TiRhAg2 in I4/mmm by DFT-LDA → heat of formation -0.23 eV per atom
ScGaAlN3 in I4mm, #107 by PBE0 → calculated energy gap 2.73 eV
Sn2GePb5 in Pm, #6 by PET-OMat-S (machine-learned potential) (remark: without LO-TO splitting) → maximum zone-center phonon frequency (no LO-TO splitting) 160 cm^-1
Hf2SiS6 in P-31m, #162 by r²SCAN+rVV10 → electron effective mass m* 0.41 m₀
WSi5C6 in C222 by GGA-PBEsol → volume 10.9 Å3/atom
WRuCu2 in Cmcm, #63 by GGA-PBEsol → heat of formation 0.21 eV per atom
KSnBrI2 in P21/m by rVV10 → heat of formation -1.31 eV per atom
Ba3OSe2 in P-3m1, #164 by GGA-PBEsol → calculated lowest direct band-gap energy E_dir 1.848 eV